Computed values

According to GFN1-xTB (tight binding), In2Ga3AlP6 (P3m1) has a bulk modulus of 71 GPa.

According to GGA-PBE, Na2Te (P63/mmc, #194) has a bulk modulus of 20 GPa.